PBEsol ΔSCF on r²SCAN+rVV10 geometries run on amorphous HfO2 with 6.7 F per nm², C atom (bonded to 3 H and Ga; C-Ga 1.99 Å) of intact adsorbed GaMe3, coverage 0.84 per nm² (remark: not checked against measurements; one small patch, and a learned potential made the glass; the surface is metastable, as it has a lower form) finished: C 1s CLS (ref.: C bonded to 3 H and Ga in GaMe3 gas) = -0.47 eV
HSE06 ΔSCF on r²SCAN+rVV10 geometries run on α-cristobalite SiO2(101) with 4.9 single silanols per nm², C atom (in C6H20HfN3O3Sn; bonded to 3 H and N; C-N 1.45 Å; one of 4 alike) of the adsorbed product of the step Sn-O-H* + Hf(NMe2)4 → Sn-O-Hf(NMe2)3* + HNMe2 (earlier: SnCl4 binds at O-H and loses Cl as HCl, then H2O replaces the grafted group's Cl with OH, releasing HCl (three times)), coverage 0.61 per nm² (remark: not checked against measurements; the product may have lower forms) finished: core-level C 1s binding-energy shift relative to C bonded to 3 H and N in gaseous Hf(NMe2)4, a mean over 8 such atoms = 0.17 eV